W(110)/a-SiO₂/W(110) stack with 1.8 extra O atoms per nm², O atom (bonded to 2 Si at 1.62 to 1.63 Å with an angle of 133°; 3.2 Å into the amorphous SiO2 from the electrode's outer plane) in a stack by r²SCAN ΔSCF (remark: atoms' shifts narrowly missed their lab check; one small model of the interface; the stack has a lower, rebuilt form; the oxide's binding energies are probably too high) -> core-level O 1s binding energy (from the Fermi level, calibrated to one measured line) 532.33 eV
otherwise H-covered Si(110), band of the Si-H stretch of SiH3 bonded to Ge (2 modes per cell) at the reacting site after the step Si2H6(g) → SiH3* + SiH3* (at two bonded surface atoms (bare Ge and bare Ge)), 1.3 nm² cell by r²SCAN+rVV10 (remark: the product may have lower forms) -> mean length of the stretching bonds 1.479 Å, Cartesian force constant between the bond's two atoms (along the bond) 17.1 eV/Å²